DFT results

Q: What does r2SCAN+rVV10 give for the (010) surface of AgC4N3 (Ima2)?
A: The surface energy is 0.2 J/m².

Q: What does r2SCAN give for a (011)-oriented MnP-type WP surface (Pnma)?
A: The surface energy is 1.7 J/m².

Task: estimate the r2SCAN result for the (11-1) surface of Pt4ZnSi3 (Pm).
Answer: surface energy 1.6 J/m²

Q: What does r2SCAN+rVV10 give for a (40$\bar{3}$)-oriented PtV$_2$Se$_6$ surface (C2/m)?
A: The surface energy is 0.3 J/m².

Q: What does r2SCAN give for the (120) surface of LiCu2VO4 (Pmn21)?
A: The surface energy is 0.5 J/m².

Q: What does r2SCAN give for a (011)-oriented ordered GaTa$_{0.5}$Nb$_{1.5}$O$_6$ surface (Cmmm)?
A: The surface energy is 1.0 J/m².

Q: What does r2SCAN+U give for a (103)-oriented Nb$_5$V$_4$O$_{12}$ surface (Pmn2$_1$) (remark: may be polar)?
A: The surface energy is 1.7 J/m².

Q: What does r2SCAN give for a (21$\bar{3}$1)-oriented Y$_3$ZrO$_6$ surface (R$\bar{3}$) (remark: may be polar)?
A: The surface energy is 1.1 J/m².

Task: estimate the r2SCAN result for the (11-20) surface of WTc3 (P63/mmc).
Answer: surface energy 2.6 J/m²

Task: estimate the r2SCAN result for the (110) surface of FeSn2 (I4/mcm).
Answer: surface energy 0.8 J/m²

Q: What does r2SCAN give for a (001)-oriented Rb$_5$Ge$_2$H$_4$ surface (P$\bar{1}$)?
A: The surface energy is 0.1 J/m².

Task: estimate the r2SCAN result for the (101) surface of SrCaAuBi (P4/nmm).
Answer: surface energy 0.5 J/m²

Q: What does r2SCAN+rVV10 give for a (01$\bar{1}$1)-oriented LiLa$_3$Y$_3$Al$_3$Te$_2$Se$_{12}$ surface (P3)?
A: The surface energy is 0.7 J/m².

Task: estimate the r2SCAN result for a (111)-oriented Cu$_2$ZnGaAlSe$_5$ surface (P1).
Answer: surface energy 0.5 J/m²

Q: What does r2SCAN give for a (121)-oriented HgGaAlSiAs$_4$ surface (I$\bar{4}$)?
A: The surface energy is 0.7 J/m².

Q: What does r2SCAN give for a (11$\bar{2}$0)-oriented SrPbHg$_6$Ti$_8$O$_{24}$ surface (R$\bar{3}$)?
A: The surface energy is 1.0 J/m².